{"compound": "(001)-oriented triclinic U₂ZrO₄Cl₈ surface", "space_group": "P-1", "method": "r2SCAN", "IE (semilocal DFT) [eV]": 7.85, "electron affinity (semilocal DFT) [eV]": 6.40}
{"compound": "(010)-oriented orthorhombic Li₂CdSiSe₄ surface", "space_group": "Pmn2₁", "system": "atoms: as cut, against: water", "method": "r2SCAN+rVV10", "IE (semilocal DFT) [eV]": 5.46, "electron affinity (semilocal DFT) [eV]": 2.85}
{"compound": "(101)-oriented orthorhombic Si₂Se₃S surface", "space_group": "I2₁2₁2₁", "method": "r2SCAN+rVV10", "remark": "about 0.4 eV less on a face of like energy", "IE (semilocal DFT) [eV]": 6.45, "electron affinity (semilocal DFT) [eV]": 4.73}
{"compound": "Cs2K4SeS2", "space_group": "P-3m1", "system": "(0001) surface", "method": "r2SCAN", "IE (semilocal DFT) [eV]": 2.54, "electron affinity (semilocal DFT) [eV]": 0.07}
{"compound": "(001)-oriented monoclinic LiTlBa₂Mg₄W₂O₈(PO₄)₄ surface", "space_group": "C2", "system": "against: GaN", "method": "r2SCAN+rVV10", "IE (semilocal DFT) [eV]": 9.75, "electron affinity (semilocal DFT) [eV]": 6.82}
{"compound": "(001)-oriented monoclinic V₂Mo₂O₁₁ surface", "space_group": "C2/m", "method": "r2SCAN+rVV10", "IE (semilocal DFT) [eV]": 8.21, "electron affinity (semilocal DFT) [eV]": 7.26}
{"compound": "(110)-oriented cubic SrAl₁₂Sb₆Se₁₀ surface", "space_group": "I-43m", "method": "r2SCAN+rVV10", "remark": "from the mean of two faces 0.5 eV apart", "IE (semilocal DFT) [eV]": 5.48, "electron affinity (semilocal DFT) [eV]": 3.68}
{"compound": "(010)-oriented orthorhombic Ba₂MoO₅ surface", "space_group": "Pna2₁", "system": "against: GaAs", "method": "r2SCAN+U", "remark": "about 1.0 eV more on a face of like energy", "IE (semilocal DFT) [eV]": 4.04, "electron affinity (semilocal DFT) [eV]": 0.87}
{"compound": "(110)-oriented orthorhombic Sc₂TiO₅ surface", "space_group": "Cmcm", "system": "against: GaAs", "method": "r2SCAN", "IE (semilocal DFT) [eV]": 6.68, "electron affinity (semilocal DFT) [eV]": 3.05}
{"compound": "(0001)-oriented hexagonal Li₂ZnO₂ surface", "space_group": "P6₃/mmc", "method": "r2SCAN+rVV10", "remark": "from the mean of two faces 2.1 eV apart; the crystal distorts in a learned potential", "IE (semilocal DFT) [eV]": 5.01, "electron affinity (semilocal DFT) [eV]": 2.79}
{"compound": "(0001)-oriented rhombohedral AlPO₄ surface", "space_group": "R-3", "method": "r2SCAN+rVV10", "IE (semilocal DFT) [eV]": 8.53, "electron affinity (semilocal DFT) [eV]": 2.56}
{"compound": "(010)-oriented orthorhombic BiHf₇Si₇BO₃₂ surface", "space_group": "Pmm2", "method": "r2SCAN+rVV10", "IE (semilocal DFT) [eV]": 7.98, "electron affinity (semilocal DFT) [eV]": 6.59}
{"compound": "(001)-oriented orthorhombic GaTi₄Ge₂SbO₁₆ surface", "space_group": "Pmma", "method": "r2SCAN+rVV10", "IE (semilocal DFT) [eV]": 7.95, "electron affinity (semilocal DFT) [eV]": 6.16}
{"compound": "(001)-oriented monoclinic AuVO₄ surface", "space_group": "P2₁/m", "method": "r2SCAN+rVV10", "IE (semilocal DFT) [eV]": 8.65, "electron affinity (semilocal DFT) [eV]": 7.47}
{"compound": "(001)-oriented triclinic Ba₃CaAs₂F₂ surface", "space_group": "P-1", "method": "r2SCAN+rVV10", "remark": "about 0.9 eV more on a face of like energy", "IE (semilocal DFT) [eV]": 2.16, "electron affinity (semilocal DFT) [eV]": 0.31}
{"compound": "(100)-oriented cubic Sc₄C₃ surface", "space_group": "I-43d", "method": "r2SCAN+rVV10", "IE (semilocal DFT) [eV]": 3.07, "electron affinity (semilocal DFT) [eV]": 2.53}
{"compound": "(0001)-oriented hexagonal GaO surface", "space_group": "P-6m2", "method": "r2SCAN+rVV10", "IE (semilocal DFT) [eV]": 7.08, "electron affinity (semilocal DFT) [eV]": 5.67}
{"compound": "(100)-oriented monoclinic MnGeF₈ surface", "space_group": "C2/m", "method": "r2SCAN+rVV10", "IE (semilocal DFT) [eV]": 10.11, "electron affinity (semilocal DFT) [eV]": 8.13}
{"compound": "(100)-oriented cubic Ag₃TaTe₄ surface", "space_group": "P-43m", "system": "atoms: as cut, against: TiO2", "method": "r2SCAN+rVV10", "IE (semilocal DFT) [eV]": 4.38, "electron affinity (semilocal DFT) [eV]": 2.96, "barrier for electrons from rutile TiO2 without a hybrid [eV]": 2.39, "barrier for holes from rutile TiO2 without a hybrid [eV]": -3.18, "limiting barrier from rutile TiO2 without a hybrid [eV]": -3.18}
{"compound": "(111)-oriented antifluorite Rb₂Te surface", "method": "r2SCAN+rVV10", "IE (semilocal DFT) [eV]": 3.47, "electron affinity (semilocal DFT) [eV]": 1.26, "experimental value": "Rb2Te (phase not stated): ionisation energy = 3.7 eV (photoemission threshold), electron affinity = 0.5 eV"}
{"compound": "(101)-oriented tetragonal InBrCl₂ surface", "space_group": "P4₂/mnm", "system": "atoms: as cut", "method": "r2SCAN+rVV10", "IE (semilocal DFT) [eV]": 6.54, "electron affinity (semilocal DFT) [eV]": 4.18}
{"compound": "CuIn4SbF20", "space_group": "P-1", "system": "(001) surface", "method": "r2SCAN+rVV10", "IE (semilocal DFT) [eV]": 11.22, "electron affinity (semilocal DFT) [eV]": 10.04}
{"compound": "(100)-oriented orthorhombic Cs₄Be₃As₂S₂ surface", "space_group": "Cccm", "method": "r2SCAN", "IE (semilocal DFT) [eV]": 1.20, "electron affinity (semilocal DFT) [eV]": -0.52}
{"compound": "(100)-oriented titanite-type CaSi₂O₅ surface", "space_group": "C2/c", "method": "r2SCAN+rVV10", "IE (semilocal DFT) [eV]": 7.06, "electron affinity (semilocal DFT) [eV]": 1.20}
{"compound": "BiCuF8", "space_group": "P-1", "system": "(001) surface", "method": "r2SCAN+rVV10", "IE (semilocal DFT) [eV]": 11.08, "electron affinity (semilocal DFT) [eV]": 9.23}
{"compound": "(010)-oriented orthorhombic GaOCl surface", "space_group": "Pca2₁", "system": "against: GaAs", "method": "r2SCAN+rVV10", "IE (semilocal DFT) [eV]": 8.34, "electron affinity (semilocal DFT) [eV]": 5.13}
{"compound": "(001)-oriented monoclinic KMg₂ScO₄ surface", "space_group": "P2/m", "method": "r2SCAN+rVV10", "IE (semilocal DFT) [eV]": 1.12, "electron affinity (semilocal DFT) [eV]": -3.50}
{"compound": "LiBa2Th2ONF8", "space_group": "I-4m2", "system": "(001) surface", "method": "r2SCAN+rVV10", "IE (semilocal DFT) [eV]": 6.03, "electron affinity (semilocal DFT) [eV]": 2.13}
{"compound": "(010)-oriented wurtz-stannite Li₂CdGeS₄ surface", "system": "against: water", "method": "r2SCAN+rVV10", "IE (semilocal DFT) [eV]": 6.26, "electron affinity (semilocal DFT) [eV]": 3.43}
{"compound": "(112)-oriented orthorhombic InAsO₄ surface", "space_group": "Cmcm", "method": "r2SCAN+rVV10", "IE (semilocal DFT) [eV]": 7.93, "electron affinity (semilocal DFT) [eV]": 5.58}
{"compound": "monoclinic MnO(SO₄)", "space_group": "C2/c", "system": "(110) face", "method": "r2SCAN+U+rVV10", "remark": "edges about 0.9 eV higher on a face of like energy", "IE (semilocal DFT) [eV]": 8.72, "electron affinity (semilocal DFT) [eV]": 7.68}
{"compound": "(001)-oriented tetragonal RbCuTe surface", "space_group": "P4/nmm", "method": "r2SCAN+rVV10", "IE (semilocal DFT) [eV]": 1.60, "electron affinity (semilocal DFT) [eV]": 0.84}